Task: estimate the r2SCAN+rVV10 result for initially bare Au(100), after adsorbing 3.0 F per nm² (1.34 nm² cell).
Answer: mean Bader charge of added F bonded to 2 Au -0.64 e and mean bonded F-Au interatomic distance, added F attached to 2 Au 2.185 angstrom

Q: What does r²SCAN give for an O atom (bonded to 1 In and 2 Ga; to 2 In and 1 Ga without the defect; 1.58 Å from the defect) at an O vacancy (charge +2; the missing O was bonded to 1 In and 3 Ga; nearest metals Ga at 1.8 Å, Ga at 2.3 Å, In at 2.8 Å, Ga at 3.2 Å and Ga at 3.5 Å) in amorphous In-Ga mixed oxide with a molar In-to-Ga ratio of 1:2 (remark: not checked against measurements; a learned potential made the glass; without the cell's charged background, about 0.2 eV higher per unit of positive charge; with the core hole its sign may differ)?
A: The initial-state O 1s binding energy relative to the average for oxygen in the defect-free film is 0.26 eV and the initial-state O 1s core-level binding energy shift relative to the same atom in the defect-free structure is 0.28 eV.